Calculated properties

detailed balance with unit sticking on rev-vdW-DF2 gives adsorbed SiH2Cl2 on Rh(100) (remark: this method missed its lab check on binding energies; some starts fell apart, so it may be short-lived) a log10 k_des(200 °C) in s⁻¹ of 9.5, a log10 k_des(300 °C) in s⁻¹ of 10.5 and a log10 k_des(400 °C) in s⁻¹ of 11.2.
r²SCAN+rVV10 predicts that the band of the antisymmetric deformation of CH3 bonded to C (the higher in wavenumber of 2 such; 3 modes per cell) at the reacting site after the step AlMe2(OiPr) → AlMe(OiPr)* + Me* on pristine Ru(0001) (slab model with a cell area of 1.0 nm²) (remark: such values missed their lab check in r2SCAN+rVV10; the product may have lower forms) has a mean harmonic wavenumber weighted by IR intensity of 1464 cm⁻¹ and a harmonic frequency with H replaced by D of 1056 cm⁻¹.
transition-state theory on HSE06-D3(BJ)//r²SCAN+rVV10 gives the etch step (*Ge)(*GeH)GeF2 + HF(g) + HF(g) → (*Ge)GeF3 + *GeH2 + HF(g) (HF breaking the Ge-Ge chain bond, with a second HF as the proton's relay; once the site has reacted with 1 HF) on Ge(110):H (1 H per top Ge) (lateral cell size: 1.36 nm²) (remark: r2SCAN+rVV10 missed its lab check on barriers) a log10 of the rate constant in s⁻¹ for passage from the adsorbed state through the TS at 25 °C of -21.1, a log10 of the rate constant in s⁻¹ for passage from the adsorbed state through the TS at 250 °C of -7.0 and a log10 of the rate constant in s⁻¹ for passage from the adsorbed state through the TS at 600 °C of 0.5.
rev-vdW-DF2//r²SCAN+rVV10 predicts that the etch step *Ga + *AsH + HF(g) + H2O(g) → *Ga-F + *AsH-H + H2O(g) (HF splitting its H-F bond over Ga and AsH, with H2O as the proton's relay) on GaAs(110) terminated by one OH per top Ga and one H per top As (in-plane supercell area: 1.35 nm2) (remark: not checked against measurements; the surface is metastable, as it has a lower form) has an E_coads of both molecules before reaction (negative if bound) of -1.31 eV and a ΔE_rxn (separated reactants → separated products) of -0.12 eV.
DD-RSH-CAM gives a Ba-for-B substitution in zinc-blende BP (F-43m, no. 216) (remark: this method missed its lab check) a trap level E_t − E_v (0/-) of 1.13 eV and a trap depth E_c − E_t (0/-) of 0.82 eV.
r²SCAN+rVV10 predicts that the etch step (*Si)GeH(OH)2 + H(g) → *Si• + GeH2(OH)2(g) (H• breaking the last Ge-Si back bond, from the Ge side) on Si(111):H (1 H per top Si) (lateral cell size: 1.15 nm²) (remark: its k-points omit Γ, so the gap may be too wide) has a slab HOMO energy vs. vacuum before the reaction step of -5.11 eV, a vacuum-aligned LUMO level of the starting slab of -3.68 eV, an E_HOMO − E_vac of the slab (after the step, any gaseous product desorbed) of -5.06 eV and a bottom of the slab's unoccupied states relative to vacuum at the end of the step, with any evolved gas removed of -3.96 eV.
harmonic transition-state theory on r²SCAN+rVV10//rev-vdW-DF2 predicts that the reaction Co(cyclo[CCHCHCHCH])(Cp)* → Co(Cp)* + cyclo[CCHCHCHCH]* on Co/Si-terminated CoSi(100) (remark: the same calculation in rev-vdW-DF2 missed its lab check on barriers; an adsorbate's ring lies on the surface, and has nearly left its metal; the energy of spin polarization is rev-vdW-DF2's; the slab's lower magnetic state isn't used) has a log10 of the forward rate constant in s⁻¹ at 200 °C of 2.9, a log10 of the forward rate constant in s⁻¹ at 300 °C of 4.7 and a log10 of the forward rate constant in s⁻¹ at 400 °C of 6.0.
PBEsol gives the band of the torsion of OH2 bonded to La (mixed with the torsion of OH bonded to Si; one mode per cell) at the reacting site before the step La-O-H* + HfCl4 → La-O-HfCl3* + HCl (earlier: LaCp3 binds at O-H and loses Cp as CpH, then H2O replaces the grafted group's Cp with OH, releasing CpH (twice)) on α-cristobalite SiO2(101) surface with 4.9 single silanol groups per nm² (slab model with a cell area of 1.6 nm²) (remark: such values missed their lab check in r2SCAN+rVV10; other bonds also changed, which the equation doesn't show; less sure, as it couples to atoms that were held) a harmonic vibrational wavenumber ν̃ of 481 cm⁻¹.
HISS gives N on O's site with added H near the interface of amorphous Al2O3 on ZnO(11-20) (2.3 Å deep in ZnO, measured from interface 1) (remark: one site in one model; the passivant doesn't stay bonded at the defect; the same calculation in HSE06 missed its lab check) a thermodynamic charge-state transition energy (+3/+2) from the valence band top of ZnO of 1.06 eV, a thermodynamic charge-state transition energy (+2/+1) from the valence band top of ZnO of 1.40 eV and a thermodynamic charge-state transition energy (+1/0) from the valence band top of ZnO of 1.63 eV.
ωB97M(2) with measured sublimation enthalpies and rev-vdW-DF2's formation energy of the solid predicts that the reaction 2 Ni(dmap)2(g) + 9/2 [AlH(CH3)2]2(g) → Ni2Al3(s) + 6 Al(CH3)3(g) + 4 CH3N(CH3)CH2C(CH3)O(g) + 13/2 H2(g) (dmap: 1-dimethylamino-2-propoxide) (remark: the same calculation in ωB97M-V missed its lab check) has a 298 K reaction enthalpy of 3.07 eV.
r²SCAN+rVV10 + transition-state theory with a kT/h prefactor predicts that a Ge DB backed by three Ge atoms near the Ge(001)/GeO2 interface (1.5 Å into the Ge from interface 2, total charge 0, reaction: Ge-H + HF → Ge-F + H2) (remark: one path at one site in one model; the reactants have a lower arrangement; not checked against measurements) has a log10 k_f (k_f in s⁻¹, ZPE-corrected) at 125 °C of -7.1 and a log10 k_f (k_f in s⁻¹, ZPE-corrected) at 400 °C of 1.3.
PBEsol ΔSCF on HSE06 geometries gives a Ge atom (bonded to 3 Si at 2.40 to 2.48 Å; 2.0 Å from the defect's centre; 7.4 Å into the Si0.75Ge0.25 from the Si0.75Ge0.25/SiO2 interface at the channel's lower face) at a Si vacancy (charge -1; spin moment 1 μB; 7.3 Å into the Si0.75Ge0.25 from the Si0.75Ge0.25/SiO2 interface at the channel's upper face) in a stack of Si0.75Ge0.25(001) channel strained to Si with HfO2/SiO2 as gate dielectric (remark: atoms' shifts narrowly missed their lab check; one small model of the interface; the alloy is an ordered stand-in) an initial-state component of the Ge 2p binding-energy shift, referenced to the average peak position inside the pristine Si0.75Ge0.25 of -0.64 eV and a contribution of final-state effects to the germanium 2p XPS peak shift from the mean position inside the Si0.75Ge0.25 without the defect of -0.21 eV.